Computed values

1. extra O atom at an interstitial site near the amorphous Al2O3/amorphous In3GaZn2O8 interface, depth 2.9 Å in a-Al2O3 from interface 2, q = +2: 2 Al and 1 In neighbours, q = -2: 2 Al and 1 Zn neighbours: HISS (remark: one site in one model; shallow levels aren't counted; includes a wider rearrangement of the stack; the defect moves or rebonds away from this site; its depth differs with its charge) equilibrium charge state for EF = E_VBM of a-In3GaZn2O8 2 e, most stable charge state when EF lies at the CBM of a-In3GaZn2O8 -2 e